WMo$_{3}$(0 1 1) slab (Immm), top layer Mo, then Mo and W and, on the other side, top layer Mo, then W by r2SCAN => surface energy averaged over both terminations 3.48 J/m2, mean tensile surface stress τ (in-plane average) 3.1 N/m
Ca$_{4}$Sb$_{2}$S(0 0 1) slab (I$\bar{4}$2d), top layer half a plane of S, then 2 Ca by r2SCAN+rVV10 => surface energy averaged over both terminations 0.76 J/m2, depth of empty surface states below the conduction band minimum 0.65 eV, mean tensile surface stress τ (in-plane average) 0.1 N/m
CdGa4Sb4S (R3m), (01-120) surface, ending in Ga4Sb4 over CdS and, on the other side, ending in CdS over Ga4Sb4 by r2SCAN+rVV10 => surface energy averaged over both terminations 0.66 J/m2, mean tensile surface stress τ (in-plane average) 0.5 N/m
La$_{5}$Si$_{2}$Bi$_{2}$(1 1 0) slab (Cmce), top layer La, then La and Si and, on the other side, top layer La, then Si by r2SCAN+rVV10 => surface energy averaged over both terminations 1.03 J/m2, mean tensile surface stress τ (in-plane average) 1.1 N/m
HfZrAu (I4mm), (103) surface, ending in ZrAu over Hf and, on the other side, ending in Hf over ZrAu by r2SCAN => surface energy averaged over both terminations 1.70 J/m2, mean tensile surface stress τ (in-plane average) 2.3 N/m
Mg$_{2}$CdTeSe$_{2}$(1 0 0) slab (Cmc2$_{1}$), top layer CdTe, then MgSe and, on the other side, top layer MgSe, then MgSe by r2SCAN+rVV10 => surface energy averaged over both terminations 0.44 J/m2, mean tensile surface stress τ (in-plane average) 0.4 N/m
Ag$_{2}$HgSnSe$_{3}$S(1 1 0) slab (Cm), top layer half a plane of Hg, then Se by r2SCAN+rVV10 => surface energy averaged over both terminations 0.39 J/m2, mean tensile surface stress τ (in-plane average) 0.2 N/m
η-Ti$_{3}$NiAl$_{2}$N(1 1 1) slab, top layer 3 Al, then 3 Ti and, on the other side, top layer 3 Ti, then NiN$_{3}$ by r2SCAN => surface energy averaged over both terminations 2.22 J/m2, mean tensile surface stress τ (in-plane average) 2.6 N/m